InAl3P4 (P-43m), +0.5% uniaxial strain along [001] by GGA-PBEsol => cell volume per atom 22 A^3/atom
PdCoFe2 (P4/mmm) by r2SCAN+rVV10 (remark: doubtful: it includes the strain energy of another functional's geometry) => ΔEf 0.0 eV atom⁻¹
ZrSiC2 (R3m), +2.4% biaxial strain in the (0001) plane by HSE06@PBE => computed minimum vertical band gap 1.926 eV
Co6GeSi2 (P-62m), on the lattice of Pd6GeSi2 by GGA-PBE => density of states within about 0.2 eV of the Fermi energy 1.407 states/eV per atom, spin polarization near the Fermi level -80.43 %, maximum local spin moment 1.463 μB